DFT results

| crystal | space group | method | partial charge on platinum from Bader analysis [e] |
|---|---|---|---|
| CaPtAs | I4$_1$md | DFT (r2SCAN) | -1.00 |